DFT results

[transition-state theory on optB88-vdW//r²SCAN+rVV10] TiN(111), with a full layer of O in the places of the next N, and H on one O in three, reaction O-H* + Hf(NMe2)4 → O-Hf(NMe2)3* + HNMe2 (Hf(NMe2)4 = tetrakis(dimethylamido)hafnium) at a full inhibitor layer of 3-hexyne (bound by hexyne + H* → C6H11*; 3.1 per nm²), 1.62 nm² cell, gas at 10 Pa (remark: not checked against measurements; from a constrained structure, not a true saddle; the final products' energy is unknown; with estimated vibrations): log10 of the site-normalised net rate (s⁻¹) at 150 °C, parallel reactions not considered = -65.7, log10 of the site-normalised net rate (s⁻¹) at 250 °C, parallel reactions not considered = -54.2, log10 of the site-normalised net rate (s⁻¹) at 350 °C, parallel reactions not considered = -46.3
[transition-state theory on optB88-vdW//r²SCAN+rVV10] amorphous HfO2 with 6.7 OH per 100 Å² of surface, reaction [C4H9S]* + HfCp(OMe)3 → OMe* + [C4H9S]Hf(C5H5)(OMe)2 (HfCp(OMe)3 = (cyclopentadienyl)trimethoxohafnium) at a full inhibitor layer of butanethiol (bound by BuSH + OH* → C4H9S* + H2O; 3.3 per nm²), 10 Pa gas pressure, 1.19 nm² cell (remark: not checked against measurements; from a constrained structure, not a true saddle; in the adsorbed product the ligand only bridges to the surface; one patch of a glass that a learned potential made; with estimated vibrations): log10 of the site-normalised net rate (s⁻¹) at 150 °C, parallel reactions not considered = -1.0, log10 of the site-normalised net rate (s⁻¹) at 250 °C, parallel reactions not considered = -2.2, log10 of the site-normalised net rate (s⁻¹) at 350 °C, parallel reactions not considered = -2.9
[transition-state theory on optB88-vdW//r²SCAN+rVV10] bare W(110) surface, reaction [C4H9S]* + HfCp2Cl2 → Cl* + [C4H9S]Hf(C5H5)2Cl (HfCp2Cl2 = dichlorobis(cyclopentadienyl)hafnium) at a full inhibitor layer of butanethiol (bound by BuSH → C4H9S* + ½ H2; 6.1 per nm²), less one molecule per cell,, 10 Pa gas pressure, 1.48 nm² cell (remark: not checked against measurements; from a constrained structure, not a true saddle; the final products' energy is unknown; the reference layer relaxed to a lower form; with estimated vibrations): log10 of the site-normalised net rate (s⁻¹) at 150 °C, parallel reactions not considered = -53.7, log10 of the site-normalised net rate (s⁻¹) at 250 °C, parallel reactions not considered = -43.8, log10 of the site-normalised net rate (s⁻¹) at 350 °C, parallel reactions not considered = -37.0
[transition-state theory on r²SCAN+rVV10] amorphous Al2O3 with 7.2 OH per 100 Å² of surface, reaction O-[C4H12NSi]* + HfCl4 → O-HfCl3* + [C4H12NSi]Cl at a full inhibitor layer of bis(dimethylamino)dimethylsilane (bound by SiMe2(NMe2)2 + H* → SiC4H12N* + C2H7N; 1.8 per nm²), 10 Pa gas pressure, 1.11 nm² cell (remark: not checked against measurements; an unconfirmed saddle; one patch of a glass that a learned potential made; the separated products may be too high; the slab has a lower form; with estimated vibrations): log10 of the site-normalised net rate (s⁻¹) at 250 °C, parallel reactions not considered = -7.6, log10 of the site-normalised net rate (s⁻¹) at 350 °C, parallel reactions not considered = -5.9